1. Ni substituting for Si at the Σ5 (310)[001] symmetric tilt grain boundary in fluorite NiSi2, on an Si site 2.7 Å from the boundary plane, one antisite atom per 0.92 nm²: r2SCAN meta-GGA (remark: not checked against measurements) segregation energy relative to a substitutional site in bulk NiSi2 (negative = favorable segregation) 0.79 eV